Calculated properties

crystal & system & method & remark & enthalpy at 298 K relative to the separated reactants [kJ/mol] \\
\hline
product complex of the gas-phase ligand exchange Co(Me-amd)2 + AlH3 → CoH(Me-amd) + AlH2(Me-amd) & quartet; Me-amd: N,N'-dimethylacetamidinate & PW6B95-D3(BJ)//ωB97X-D3(BJ) & not checked against measurements & -246.6 \\